Crystal	Symmetry	Method	net spin moment [μB/atom]
hexagonal ORuTi2	P6_3/mmc	DFT-r2SCAN	0.00
orthorhombic B2Fe3Mn	Fmm2	DFT-r2SCAN	1.61